Simulation summary

Within ωB97M-V//ωB97X-D3(BJ), the gas-phase dissociation MoCp2Me2⁺ → MoCpMe2 + Cp⁺ (remark: not checked against measurements; a ground state's spin is unsure) is found to have a reaction energy for dissociation at 0 K of 6.12 eV.

Within ωB97M-V//ωB97X-D3(BJ), the gas-phase dissociation PdH(acac)⁺ (rearranged) → Pd(acac)⁺ + H (acac: acetylacetonato) (remark: not checked against measurements) is found to have a reaction energy for dissociation at 0 K of 3.36 eV.

the gas-phase Cl-loss channel [TiFCl2]⁺ → [TiFCl]⁺ + Cl was studied in ωB97M-V//ωB97X-D3(BJ) (remark: not checked against measurements), where its reaction energy for dissociation at 0 K equals 3.29 eV.

the gas-phase dissociation SiH3I⁺ → SiH3⁺ + I was studied in ωB97M-V//ωB97X-D3(BJ) (remark: not checked against measurements), where its reaction energy for dissociation at 0 K equals 1.65 eV.

AlClI⁻(g) → AlI(g) + Cl⁻(g) was studied in ωB97M-V//ωB97X-D3(BJ) (remark: not checked against measurements), where its reaction energy for dissociation at 0 K equals 1.97 eV.

the gas-phase dissociation Ba(OH)⁺ → Ba⁺ + OH was studied in ωB97M-V//ωB97X-D3(BJ) (remark: not checked against measurements), where its reaction energy for dissociation at 0 K equals 5.25 eV.

Within ωB97M-V//ωB97X-D3(BJ), the gas-phase Cl-loss channel [SiHFClBr]⁺ → [SiHFBr]⁺ + Cl (remark: not checked against measurements) is found to have a reaction energy for dissociation at 0 K of 1.77 eV.

Within ωB97M-V//ωB97X-D3(BJ), loss of Br⁺ from gas-phase PtBr2⁺ leaving neutral PtBr (remark: not checked against measurements; a ground state's spin is unsure) is found to have a reaction energy for dissociation at 0 K of 4.36 eV.

Within ωB97M-V//ωB97X-D3(BJ), the breakup of free CHF2CH2⁻ (a cluster of weakly interacting fragments) into the CHF2⁻ anion and neutral CH2 (parent molecule: 2,2-difluoroethyl radical) (remark: not checked against measurements) is found to have a reaction energy for dissociation at 0 K of 5.55 eV.

Within ωB97M-V//ωB97X-D3(BJ), the gas-phase dissociation SiH2(OSiMe3)⁺ → SiH2 + OSiMe3⁺ (rearranged) (remark: not checked against measurements) is found to have a reaction energy for dissociation at 0 K of 3.75 eV.

the gas-phase dissociation HfH(NMe2)2⁻ → Hf(NMe2)2 + H⁻ was studied in ωB97M-V//ωB97X-D3(BJ) (remark: not checked against measurements), where its reaction energy for dissociation at 0 K equals 2.23 eV.

Within ωB97M-V//ωB97X-D3(BJ), the breakup of free CH2FCHF2⁻ (a cluster of weakly interacting fragments) into the CHF2⁻ anion and neutral CH2F (parent molecule: 1,1,2-trifluoroethane) (remark: not checked against measurements; the ion is at best metastable) is found to have a reaction energy for dissociation at 0 K of 2.78 eV.

Within ωB97M-V//ωB97X-D3(BJ), the gas-phase dissociation AlMe2(nPr)⁺ → AlMe2 + nPr⁺ (rearranged) (remark: not checked against measurements) is found to have a reaction energy for dissociation at 0 K of 2.26 eV.

the gas-phase I-loss channel [WOI]⁺ → [WO]⁺ + I was studied in ωB97M-V//ωB97X-D3(BJ) (remark: not checked against measurements), where its reaction energy for dissociation at 0 K equals 2.76 eV.

Within ωB97M-V//ωB97X-D3(BJ), the gas-phase dissociation SiF(OSiH3)⁻ → Si(OSiH3) + F⁻ (remark: not checked against measurements) is found to have a reaction energy for dissociation at 0 K of 3.43 eV.

Within ωB97M-V//ωB97X-D3(BJ), loss of F⁺ from gas-phase SbFCl⁺ leaving neutral SbCl (remark: not checked against measurements) is found to have a reaction energy for dissociation at 0 K of 13.32 eV.

Within ωB97M-V//ωB97X-D3(BJ), the gas-phase dissociation InMeCl2⁺ → InMeCl + Cl⁺ (remark: not checked against measurements) is found to have a reaction energy for dissociation at 0 K of 7.07 eV.

the gas-phase dissociation ZrCpBr⁺ → ZrBr + Cp⁺ was studied in ωB97M-V//ωB97X-D3(BJ) (remark: not checked against measurements; a ground state's spin is unsure), where its reaction energy for dissociation at 0 K equals 7.09 eV.

the gas-phase reaction AlCl2(OSiH3)⁻ → AlCl2 + SiH3O⁻ was studied in ωB97M-V//ωB97X-D3(BJ) (remark: not checked against measurements), where its reaction energy for dissociation at 0 K equals 3.56 eV.

Within ωB97M-V//ωB97X-D3(BJ), the gas-phase dissociation GaMe2(NEt2)⁻ → GaMe2 + NEt2⁻ (remark: not checked against measurements; the ion is at best metastable) is found to have a reaction energy for dissociation at 0 K of 2.45 eV.

Within ωB97M-V//ωB97X-D3(BJ), the gas-phase dissociation C7F8⁻ → C6F5⁻ + CF3 (parent molecule: octafluorotoluene) (remark: not checked against measurements) is found to have a reaction energy for dissociation at 0 K of 2.28 eV.

Within ωB97M-V//ωB97X-D3(BJ), the gas-phase dissociation Si(vinyl)4⁺ (rearranged) → Si(vinyl)3⁺ + C2H3 (remark: not checked against measurements) is found to have a reaction energy for dissociation at 0 K of 2.53 eV.

SnH(NH2)2⁻(g) → Sn(NH2)2(g) + H⁻(g) was studied in ωB97M-V//ωB97X-D3(BJ) (remark: not checked against measurements), where its reaction energy for dissociation at 0 K equals 2.15 eV.

the I⁺ + H dissociation channel of isolated HI⁺ was studied in ωB97M-V//ωB97X-D3(BJ) (remark: not checked against measurements), where its reaction energy for dissociation at 0 K equals 3.05 eV.

the gas-phase Br-loss channel [AsHBr]⁺ → [AsH]⁺ + Br was studied in ωB97M-V//ωB97X-D3(BJ) (remark: not checked against measurements), where its reaction energy for dissociation at 0 K equals 3.24 eV.

the dissociation of MnH(CO)⁻ into Mn(CO)⁻ and H in the gas phase was studied in ωB97M-V//ωB97X-D3(BJ) (remark: not checked against measurements; spin-contaminated), where its reaction energy for dissociation at 0 K equals 2.75 eV.

the gas-phase dissociation MgCl(NMe2)⁻ → Mg(NMe2) + Cl⁻ was studied in ωB97M-V//ωB97X-D3(BJ) (remark: not checked against measurements), where its reaction energy for dissociation at 0 K equals 1.98 eV.

the gas-phase dissociation Rh(allyl)⁻ → Rh⁻ + allyl was studied in ωB97M-V//ωB97X-D3(BJ) (remark: not checked against measurements; an atom's spin-orbit lowering may be too small; more diffuse functions might bind the anion more), where its reaction energy for dissociation at 0 K equals 2.15 eV.

loss of Cl⁺ from gas-phase SiCl3(OCH2CF3)⁺ leaving neutral SiCl2(OCH2CF3) was studied in ωB97M-V//ωB97X-D3(BJ) (remark: not checked against measurements), where its reaction energy for dissociation at 0 K equals 6.88 eV.

Within ωB97M-V//ωB97X-D3(BJ), the gas-phase dissociation AsHPh⁻ → AsPh⁻ + H (remark: not checked against measurements) is found to have a reaction energy for dissociation at 0 K of 3.09 eV.

the gas-phase dissociation WH2Cl2⁺ → WHCl2⁺ + H was studied in ωB97M-V//ωB97X-D3(BJ) (remark: not checked against measurements), where its reaction energy for dissociation at 0 K equals 2.85 eV.

Within ωB97M-V//ωB97X-D3(BJ), the gas-phase dissociation Zr(OMe)⁻ → Zr + OCH3⁻ (remark: not checked against measurements; an atom's spin-orbit lowering may be too small) is found to have a reaction energy for dissociation at 0 K of 3.60 eV.